V<sub>2</sub>Ti<sub>2</sub>C<sub>3</sub>(010) surface (space group C2/m, no. 12), film 7.5 angstroms in thickness | HSE06 | workfunction 3.27 eV
Cu<sub>2</sub>PdY<sub>3</sub>(110) surface (space group P4/mmm, no. 123), film 9.7 angstroms in thickness | HISS | workfunction 3.19 eV
NiTi<sub>6</sub>As<sub>2</sub>, (10-10) slab, thickness: approx. 12 Å, indexing: ordered cell, substitution: Nb for outermost Ti | PBEsol | workfunction 4.25 eV
Rh<sub>3</sub>Ir(100) surface (space group I4/mmm, no. 139), film 3.8 angstroms in thickness | r²SCAN | workfunction 5.09 eV